{"formula": "Cs2Sn2S5", "sg": "No. 15", "xc": "r²SCAN+rVV10", "ρ_calc [g/cc]": 4.15, "energy relative to the most stable decomposition products [meV/atom]": 2, "cohesive energy per atom [eV atom⁻¹]": 3.60}
{"formula": "Ba3Ag2AuBi3", "sg": "P-62m", "xc": "r2SCAN", "ρ_calc [g/cc]": 8.03, "energy relative to the most stable decomposition products [meV/atom]": 2, "cohesive energy per atom [eV atom⁻¹]": 3.30, "Fermi-level density of states [per eV per atom]": 0.024}
{"formula": "Na4MoO5", "sg": "No. 12", "xc": "r²SCAN+rVV10", "ρ_calc [g/cc]": 3.27, "cohesive energy per atom [eV atom⁻¹]": 4.52}
{"formula": "ScRh2Si", "sg": "No. 62", "xc": "PBE", "ρ_calc [g/cc]": 7.47, "energy relative to the most stable decomposition products [meV/atom]": -29, "cohesive energy per atom [eV atom⁻¹]": 6.04, "Fermi-level density of states [per eV per atom]": 0.52}